First-principles data

Formula & Space group & Case & Method & Remark & Result \\
\hline
orthorhombic InGaAlP$_3$ & Imm2, orthorhombic & - & PW91 & - & electron effective mass 0.12 m_e \\
monoclinic Ge$_6$Sn$_2$Se$_7$Te & Pm, monoclinic & - & DFT (PBE) & - & calculated smallest direct gap 0.348 eV \\
orthorhombic AlB$_7$N$_8$ & Imm2, orthorhombic & - & SCAN & doubtful: it includes the strain energy of another functional's geometry & formation energy -1.2 eV/atom \\
trigonal TiMoS$_2$Se$_2$ & P3m1, trigonal & [1-100] axis strained uniaxially by -1.5% & vdW-DF-cx & - & calculated band gap 0.0 eV \\
ordered FeS$_{0.5}$Te$_{0.5}$ & - & isolated sheet & DFT (PBEsol) & doubtful: a missing or small moment may come from starting with too little spin, or none & density of states within about 0.2 eV of the Fermi level 0.711 states/eV per atom \\
La2YLuO6 & Pm & - & DFT (PBE) & - & formation energy -3.5 eV/atom \\
hexagonal CoCu & P-6m2, hexagonal & - & DFT (PBE) & - & magnetic moment 0.8 μB/atom \\
trigonal Rb$_2$AuMnCl$_6$ & P-3m1, trigonal & - & r2SCAN meta-GGA & - & magnetic moment 0.4 μB/atom \\